{"compound": "V4Cr3Ir", "space_group": "#123", "method": "r²SCAN", "quadrupole coupling size (Ir) [MHz]": 76.6, "highest NQR line (Ir) [MHz]": 38.3}
{"compound": "Ta2Co3Si", "space_group": "P63/mmc", "method": "r²SCAN", "elastic constant (C12) [GPa]": 117}
{"compound": "a-Te76As24", "method": "r2SCAN+rVV10", "density [g/cm³]": 5.385}
{"compound": "NaCr2MoF8", "space_group": "#12", "method": "r2SCAN + spin-orbit coupling", "orbital moments (spins along [3 0 −2], Cr) [μB]": -0.033, "orbital moments (spins along [3 0 −2], Mo) [μB]": -0.068, "orbital moments (spins along b, Cr) [μB]": -0.014}
{"compound": "K3Mn2SnBr9", "space_group": "#164", "method": "r2SCAN + spin-orbit coupling", "orbital moments (spins along c, Mn) [μB]": 0.015, "orbital moments (spins along a, Mn) [μB]": 0.014}
{"compound": "BaN", "space_group": "#2", "method": "r2SCAN+rVV10", "formation energy [eV/atom]": -0.66}
{"compound": "Co2Ni5Pt2", "space_group": "C2/m", "method": "r2SCAN + spin-orbit coupling", "orbital moments (spins along [−0.11 0 1], Co) [μB]": 0.072, "orbital moments (spins along [−0.11 0 1], Pt) [μB]": 0.089, "orbital moments (spins along b, Pt) [μB]": 0.091}
{"compound": "ZnGeAsP", "space_group": "#9", "method": "r²SCAN", "hole polaron mass [m_e]": 0.30}
{"compound": "stannite Cu2HgSnS4", "system": "antisite Sn on the Cu sublattice", "method": "HSE06", "remark": "further charges may be stable", "transition level above valence band (+3/+1) [eV]": 0.25, "transition level below conduction band (+3/+1) [eV]": 0.44, "transition level above valence band (+1/0) [eV]": 0.69, "transition level below conduction band (+1/0) [eV]": 0.00}
{"compound": "RbOsOCl4", "space_group": "C2/m", "method": "r2SCAN+rVV10 shifted to the HSE06 gap", "refractive index at 589 nm": 3.38}
{"compound": "AgAl5S8", "space_group": "#216", "method": "r²SCAN", "remark": "signs depend on the cell's orientation", "electrons' part of the Pockels coefficient (r41) [pm/V]": -0.45}
{"compound": "CoPdP", "space_group": "#129", "method": "r²SCAN", "lowest plasmon [eV]": 20.15, "width of hyperbolic range [eV]": 0.00}
{"compound": "FeNi4Al5", "space_group": "#123", "method": "r2SCAN + spin-orbit coupling", "orbital moments (spins along c, Fe) [μB]": 0.054, "orbital moments (spins along a, Fe) [μB]": 0.056}
{"compound": "junction between In0.1875Al0.8125N and In0.125Ga0.875N, (0001) orientation, at the in-plane lattice constant of GaN", "method": "HSE06 + spin-orbit coupling", "remark": "this method failed a lab check: barrier for holes", "hole barrier from the first layer into the second [eV]": -0.521}
{"compound": "NaHg2O2I", "space_group": "P6222", "method": "r²SCAN", "quadrupole coupling size (Hg) [MHz]": 561, "highest NQR line (Hg) [MHz]": 281}
{"compound": "MnFe2Rh", "space_group": "#119", "method": "r2SCAN + spin-orbit coupling", "magnetic anisotropy constant [MJ/m³]": -0.22, "magnetic anisotropy energy [meV per magnetic atom]": -0.024}
{"compound": "amorphous InGaZnO4", "system": "Mo on In's site, mean over sites", "method": "HSE06", "remark": "this method missed its lab check; a learned potential made the glass; only 1 of 6 sites gave a value", "vertical level above valence band (charge +2 to +1) [eV]": 2.94, "vertical level below conduction band (charge +2 to +1) [eV]": -0.44, "vertical level above valence band (charge -1 to 0) [eV]": 2.60, "vertical level below conduction band (charge -1 to 0) [eV]": 0.18}
{"compound": "RbSb2Se4", "space_group": "#2", "method": "r2SCAN + spin-orbit coupling", "remark": "The undoped crystal's own electrons and holes change the coefficient by 10 μV/K or more up to 10¹⁸ per cm³ at 900 K, and the second set's often at heavier doping and lower temperature too. Those values hang on the gap, and on giving electrons and holes the same relaxation time. r2SCAN usually makes a gap too narrow. HSE06 gives these bands a gap of 1.56 eV", "undoped Seebeck coefficient (third, 600 K) [μV/K]": -19, "undoped Seebeck coefficient (third, 900 K) [μV/K]": -17}
{"compound": "K2MnW3O12", "space_group": "#166", "method": "r2SCAN + spin-orbit coupling", "magnetic anisotropy constant [MJ/m³]": -0.22, "magnetic anisotropy energy [meV per magnetic atom]": -0.35}
{"compound": "SnNb2O6", "space_group": "C2/c", "system": "O vacancy, site 8f at 0.07 0.08 0.59, in the growth that favours it most", "method": "r2SCAN with HSE06 band edges", "remark": "further charges may be stable", "formation energy with Fermi level in mid gap [eV]": 1.02}
{"compound": "HgCd2Te3", "space_group": "Cmc21", "method": "r2SCAN+rVV10", "field gradient Vzz (Hg) [×10²¹ V/m²]": 0.29, "field gradient's asymmetry (Hg)": 0.62, "quadrupole coupling size (Hg) [MHz]": 2.71, "highest NQR line (Hg) [MHz]": 1.44}
{"compound": "AgScS2", "space_group": "#164", "system": "Mn replacing Sc, under the most favorable growth conditions for the defect", "method": "r2SCAN with HSE06 band edges", "formation energy with Fermi level at valence band top (charge +1) [eV]": 0.01, "formation energy with Fermi level at valence band top (charge 0) [eV]": 0.49, "formation energy with Fermi level at valence band top (charge -1) [eV]": 1.24}
{"compound": "CsRbAu2Hg2", "space_group": "#164", "method": "r²SCAN", "quadrupole coupling size (Hg) [MHz]": 308, "highest NQR line (Hg) [MHz]": 154}
{"compound": "CaIrGa4", "space_group": "Cmcm", "system": "193Ir Mössbauer spectrum", "method": "r²SCAN", "quadrupole splitting (Ir) [mm/s]": 1.95, "field gradient Vzz (Ir) [×10²¹ V/m²]": 11.5, "field gradient's asymmetry (Ir)": 0.78}
{"compound": "Sr3Ru2O9", "space_group": "#2", "method": "r²SCAN", "electron density of states mass [m_e]": 4.2, "effective density of conduction states at 300 K [per cm³]": 2.2e+20, "distance to the next conduction band of its spin [eV]": 0.04, "distance to the conduction bottom of the other spin [eV]": 0.19, "hole mass [m_e]": 7.4, "hole density of states mass [m_e]": 4.7}
{"compound": "O1-nickel(IV) oxide", "space_group": "#164", "method": "GW (G0W0 from r2SCAN)", "calculated band gap [eV]": 1.91}
{"compound": "rhombohedral LaAlO3", "space_group": "R-3c", "system": "Sr on La's site next to a vacancy of O", "method": "HSE06", "remark": "a level of Sr_La–v_O may be missing; shallow levels aren't counted", "highest stable charge [e]": 2, "lowest stable charge [e]": -1}
{"compound": "stibnite (diantimony trisulfide)", "method": "r2SCAN + spin-orbit coupling", "undoped Seebeck coefficient (600 K) [μV/K]": -588}
{"compound": "In0.4375Al0.5625P/GaAs on GaAs(001)", "method": "HSE06 + spin-orbit coupling", "electron barrier from the first layer into the second [eV]": -0.150}
{"compound": "PbC12N4H10Cl2", "space_group": "#2", "method": "r2SCAN + spin-orbit coupling", "undoped carriers of each sign (900 K) [per cm³]": 3.7e+15}
{"compound": "Ag3IrCl6F2", "space_group": "C2/m", "method": "r²SCAN", "field gradient Vzz (Ir) [×10²¹ V/m²]": -2.88, "field gradient's asymmetry (Ir)": 0.09, "quadrupole coupling size (Ir) [MHz]": 56.8, "highest NQR line (Ir) [MHz]": 28.5}
{"compound": "Sr4LaZn5", "space_group": "P4/mmm", "method": "r²SCAN", "Curie temperature [K]": 37, "mean field temperature [K]": 81, "Curie Weiss temperature [K]": 81}